Computed values

Formula & Space group & Case & Method & Remark & Result \\
\hline
Ga2SeS & R3m & - & rev-vdW-DF2 & - & hole mass (harmonic mean over directions) 0.298 m_e \\
AuGaBrI3 & P1 & sheet, 1 layer & LDA & - & hole mass (harmonic mean over directions) 1.619 m_e \\
MgAlGaS2Se2 & P1 & - & r2SCAN & doubtful & hole mass (harmonic mean over directions) 1.376 m_e \\
InGa$_3$AlP$_5$ & Cm & - & MS-B86bl & - & hole mass (harmonic mean over directions) 0.400 m_e \\
Ba$_2$MgSeO$_6$ & Fm$\bar{3}$m & - & LDA & doubtful & hole mass (harmonic mean over directions) 1.400 m_e \\
ReSeTe & P$\bar{1}$ & - & rVV10 & - & hole mass (harmonic mean over directions) 0.585 m_e; shear modulus (Hill average) 26.90 GPa; Young's modulus (Hill average) 67.90 GPa; Poisson's ratio (Hill average) 0.262 \\
CdZn$_2$SeTe$_2$ & I$\bar{4}$m2 & - & PBEsol & - & hole mass (harmonic mean over directions) 0.162 m_e; shear modulus (Hill average) 20.23 GPa; Young's modulus (Hill average) 53.58 GPa; elastic constant C11 83.27 GPa; elastic constant C12 26.47 GPa \\
VCrCl$_4$I$_2$ & C2/m & - & r2SCAN & not the ground state; doubtful & hole mass (harmonic mean over directions) 4.072 m_e \\
PbAt$_2$ & P6$_3$mc & nanosheet, 1L nanosheet & PBEsol & - & hole mass (harmonic mean over directions) 0.992 m_e \\
Li$_4$Ge$_2$S$_3$O$_3$ & P1 & - & r2SCAN & - & hole mass (harmonic mean over directions) 0.822 m_e; energy of mixing from Li2GeO3 and Li2GeS3 in the Imm2 structure 147.8 meV/atom \\
Al$_2$SnTe & I$\bar{4}$2d & - & r2SCAN & doubtful & hole mass (harmonic mean over directions) 0.216 m_e \\
Ca$_2$HgBr$_6$ & C2/m & nanosheet, 1L nanosheet & r²SCAN+D3(BJ) & - & hole mass (harmonic mean over directions) 1.095 m_e \\
KLi$_2$F$_3$ & I4/mmm & - & LDA & - & hole mass (harmonic mean over directions) 2.027 m_e \\
Ba$_2$PbSrO$_4$ & Cmmm & - & PBEsol & doubtful & hole mass (harmonic mean over directions) 0.937 m_e \\
PbGeI$_4$ & C2/m & nanosheet, 1L nanosheet & HSE06 & doubtful & hole mass (harmonic mean over directions) 0.926 m_e \\
CsCdBr$_2$Cl & P4/mmm & - & LDA & doubtful & hole mass (harmonic mean over directions) 0.492 m_e \\
Ba$_3$RaTe$_4$ & Pm$\bar{3}$m & - & r²SCAN+rVV10 & - & hole mass (harmonic mean over directions) 0.415 m_e; energy of mixing from RaTe and BaTe in the Fm-3m structure 5.675 meV/atom \\
TlKS & Pnma & - & HSE06 & - & hole mass (harmonic mean over directions) 1.848 m_e; median energy of the optical transitions 5.000 eV \\
HfPt$_2$S$_2$Se$_4$ & C2/m & nanosheet, 2-layer & rev-vdW-DF2 & - & hole mass (harmonic mean over directions) 1.625 m_e \\
Ca5MgS6 & C2/m & - & PBEsol & - & hole mass (harmonic mean over directions) 0.479 m_e; shear modulus (Hill average) 42.09 GPa; Young's modulus (Hill average) 103.4 GPa; Poisson's ratio (Hill average) 0.229; longitudinal speed of sound in a polycrystal 6.683 km/s \\
Ga$_2$SSe$_2$ & Cm & - & rSCAN & - & hole mass (harmonic mean over directions) 0.827 m_e \\
MgCd2Cl6 & C2/m & sheet, 2 layers & rVV10 & - & hole mass (harmonic mean over directions) 2.966 m_e \\
SnSe & P2$_1$/m & nanosheet, 2-layer & r²SCAN+rVV10 & doubtful: the cells may differ in a second way, such as a distortion that only some of them made, so their differences needn't come from the stated change & hole mass (harmonic mean over directions) 0.230 m_e \\
Hf$_2$ZrTiPt$_4$S$_{16}$ & C2/m & - & r²SCAN+D3(BJ) & - & hole mass (harmonic mean over directions) 0.643 m_e \\